formula; space group; method; result
K2InBi; I41cd; r2SCAN meta-GGA; formation enthalpy -0.4 eV atom⁻¹
K2AuSb; Cmcm, orthorhombic; DFT (PBE); theoretical direct gap E_g^dir 1.07 eV
RbK2Ag2Au5; Cmmm, orthorhombic; r2SCAN meta-GGA; net magnetic moment μ 0.0 μ_B/atom
CsAs3O6; P-3m1, trigonal; HSE06 hybrid DFT; theoretical band gap E_g 3.4 eV
KNa2CuO2; I4mm, tetragonal; HSE06 hybrid DFT; theoretical band gap E_g 3.3 eV
RhTeBr; P3m1; DFT (PBE); average volume per atom 29 Å³/atom
LaAgNb2O7; I-4m2, tetragonal; r2SCAN meta-GGA; "D_calc 5.58 g cm⁻³; energy relative to the most stable decomposition products 55 meV/atom; cohesion energy 6.34 eV atom⁻¹"
CaCdB2O5; Pc, monoclinic; r2SCAN meta-GGA; average volume per atom 12 Å³/atom